Calculated properties

hybrid DFT (HSE06) run on KAuSe2 (P4/mbm) finished: magnetic moment = 0.00 μB per atom
DFT (PBE) run on BeRh2CaB2 (Cmmm) finished: magnetic moment = 0.00 μB per atom
DFT (r2SCAN) run on SnTi5C3S (R3m) finished: magnetic moment = 0.00 μB per atom
DFT (r2SCAN) run on Tc2SrO6 (P-31m) (remark: the magnetic order is undecided) finished: magnetic moment = 0.00 μB per atom
DFT (r2SCAN) run on BiTlF6 (R-3) finished: magnetic moment = 0.00 μB per atom
DFT (r2SCAN) run on Rh3UB2 (P6/mmm) finished: magnetic moment = 0.00 μB per atom
r2SCAN+U run on NiBO3 (Cmcm) finished: magnetic moment = 0.00 μB per atom
r2SCAN+rVV10 run on Ag2Sr4C6Se5 (P-1) finished: magnetic moment = 0.00 μB per atom
r2SCAN+D4 run on NbTe2 (P-3m1) finished: magnetic moment = 0.00 μB per atom
DFT (r2SCAN) run on Li5Ge (P-3m1) finished: magnetic moment = 0.00 μB per atom
DFT (r2SCAN) run on tetragonal FeMnAs (P4/nmm) (remark: the magnetic order is undecided) finished: magnetic moment = 0.93 μB per atom
DFT (r2SCAN) run on Fe2SrO4 (P2_1/m) finished: magnetic moment = 0.00 μB per atom
DFT (r2SCAN) run on Rh2UGe2 (P4/nmm) finished: magnetic moment = 0.00 μB per atom
DFT (r2SCAN) run on Zr4HfSb4 (P-31m) finished: magnetic moment = 0.00 μB per atom
r2SCAN+U run on Mn4Ag3O8 (P2/m) finished: magnetic moment = 0.00 μB per atom
DFT (r2SCAN) run on RuCr2Ge (F-43m) finished: magnetic moment = 0.01 μB per atom
r2SCAN+U+rVV10 run on MnSr2O3F (P4/nmm) finished: magnetic moment = 0.00 μB per atom
DFT (r2SCAN) run on Co4H (Pm-3m) finished: magnetic moment = 1.38 μB per atom
r2SCAN+rVV10 run on Na2LaBiO4 (C2) finished: magnetic moment = 0.00 μB per atom
DFT (r2SCAN) run on K3Cu6S7 (P-4m2) finished: magnetic moment = 0.00 μB per atom
DFT (PBE) run on GdTh2As2Te (P63/mmc) finished: magnetic moment = 1.12 μB per atom
DFT (PBE) run on FeLuH3 (Cmcm) finished: magnetic moment = 0.00 μB per atom
HSE06+D3 run on Tl2CdHfO4 (P2/m) finished: magnetic moment = 0.00 μB per atom
r2SCAN+rVV10 run on 2H-NbLiS2 finished: magnetic moment = 0.00 μB per atom